crystal & space group & case & method & result & experiment \\
\hline
Sn$_{2}$Sb$_{2}$Te$_{5}$ & P-3m1, trigonal & pair: Sb Sn & a learned potential, in random cells that it relaxed and DFT didn't & MLIP ordering energy (MLIP-relaxed cells, no DFT relaxation) 11 meV per atom & - \\
YInTe$_{3}$ & R3m, rhombohedral & - & r2SCAN+rVV10 & average volume per atom 35.3 Å^3/atom & - \\
ZrSnO4 & P2/c & temperature: 300 & r²SCAN & lattice thermal conductivity κ$_{L}$ in the c direction at 300 K from the phonon BTE with the r2SCAN functional 13.24 W/(m·K) & - \\
CaTi(BO3)2 & R-3 & - & HSEsol & magnetic moment per atom 0.00 μB per atom & - \\
NaLa$_{3}$Te$_{4}$ & I4/mmm, tetragonal & - & r2SCAN+rVV10 & crystallographic density D$_{x}$ 5.87 g/cc; ΔE vs. competing phases -4 meV per atom; E$_{coh}$ 4.73 eV/atom; total DOS at the Fermi energy 0.47 per eV per atom & - \\
CuAlSnS$_{4}$ & Imma, orthorhombic & gap: HSE06, wavelength: 589, thickness: 500 & an independent-particle absorption spectrum (r2SCAN, shifted to HSE06's gap) & theoretical absorption onset offset E$_{onset}$ − E$_{g}$ 0.10 eV; real part of the complex refractive index at 589 nm 3.02; birefringence (λ = 589 nm) 0.091 & - \\
paraelectric tin hypothiodiphosphate & - & (10-2) facet & r2SCAN+rVV10 & surface energy γ 0.28 J/m^2 & - \\
K$_{3}$Se$_{2}$S & P-62m, hexagonal & - & Boltzmann equation in r2SCAN & r2SCAN BTE mode-averaged phonon linewidth normalized by frequency at 300 K 5.93 % & - \\
K$_{6}$Ti$_{2}$O$_{7}$ & P2$_{1}$/c, monoclinic & - & HSE06 & theoretical band gap 5.03 eV & - \\
ZrSb & Cmcm, orthorhombic & - & vdW-DF3-opt2 & magnetic moment per atom 0.00 μB per atom & - \\
MgMnZr$_{2}$O$_{6}$ & R3, rhombohedral & - & HSE06 & theoretical minimum direct band gap 4.59 eV & - \\
Mg$_{4}$CuIn & I422, tetragonal & (100) facet & r²SCAN & vacuum work function 3.63 eV & - \\
Ti4GeN2 & Cmcm & - & r2SCAN+DMFT at 600 K with no U on the anions & DMFT optical conductivity integrated up to 0.5 eV, normalized to the band-structure value 95 %; light transmittance τ$_{v}$ (metal film, thickness 10 nm, DMFT) 30 %; share of incident solar energy absorbed by a flat surface in DMFT 43.7 %; optical absorption coefficient α at λ = 5000 nm (DMFT) 26.0 per μm; 5000 nm optical reflectivity within DMFT 84 %; energy gap of the paramagnetic phase in the DMFT optical-response calculation 0.0 eV & - \\
full-Heusler Co$_{2}$FeGe & - & (111) facet & r²SCAN & vacuum work function 4.68 eV & - \\
TiSnTe4 & Cmc21 & - & r2SCAN+rVV10 & phonon thermal conductivity κ$_{ph}$ in the direction where it is highest, from the Boltzmann equation with r2SCAN at 300 K 3.77 W/(m·K) & - \\
zinc-blende CdTe & F-43m & - & r2SCAN, averaged at 300 K, over all directions & direction-averaged hole mass 0.60 m_e & hole mass = 0.75 m_e (zincblende) \\